Computed values

When the etch step (*Si)GeH(OH)2 + H2O(g) → *SiH + GeH(OH)3(g) (H2O breaking the last Ge-Si back bond) on Si(111), with one H on each top Si atom (1.15 nm² cell) is calculated with r²SCAN+rVV10, the zero-point correction to the activation barrier (from the adsorbed state) is -0.06 eV, the zero-point correction to the transition-state energy (relative to the separated reactants) is 0.04 eV, the zero-point correction to the adsorption energy before reaction is 0.1 eV and the zero-point correction to the reaction energy (from the separated reactants to the separated products) is -0.03 eV.
When the etch step (*O)3SiCl + HF(g) + NH3(g) → (*O)3SiF + HCl(g) + NH3(g) (HF replacing Cl, with NH3 as the proton's relay) on (101)-oriented SiO2 in the alpha-cristobalite phase with 4.9 surface Cl atoms per nm² (1.63 nm² surface cell) is calculated with r²SCAN+rVV10, the zero-point correction to the activation barrier (from the adsorbed state) is 0.07 eV, the zero-point correction to the transition-state energy (relative to the separated reactants) is 0.23 eV, the zero-point correction to the co-adsorption energy of both molecules before reaction is 0.15 eV and the zero-point correction to the reaction energy (from the separated reactants to the separated products) is -0.03 eV.
When the reaction Si2H6(g) → SiH3* + SiH3* (dissociative adsorption) at the two atoms of one dimer (bare Si and bare Si) on otherwise H-covered Si0.5Ge0.5(001)-2×1 (2.46 nm² cell) is calculated with r²SCAN+rVV10 (remark: one random arrangement of the alloy), the zero-point correction to the activation barrier (from the adsorbed state) is 0.01 eV, the zero-point correction to the transition-state energy (relative to the separated reactants) is 0.03 eV, the zero-point correction to the adsorption energy before reaction is 0.02 eV and the zero-point correction to the reaction energy (from the separated reactants to the product) is 0.04 eV.
When the etch step (*N)2(*NH)SiH + HF(g) + H2O(g) → (*N)2SiHF···*NH2 + H2O(g) (HF adding across the Si-N back bond (to *NH), with H2O as the proton's relay) on β-Si3N4(0001) with 6.0 NH2 and 6.0 NH per nm² (1.50 nm² cell) is calculated with r²SCAN+rVV10, the zero-point correction to the activation barrier (from the adsorbed state) is -0.12 eV, the zero-point correction to the transition-state energy (relative to the separated reactants) is 0.07 eV, the zero-point correction to the co-adsorption energy of both molecules before reaction is 0.19 eV and the zero-point correction to the reaction energy (from the separated reactants to the separated products) is 0.15 eV.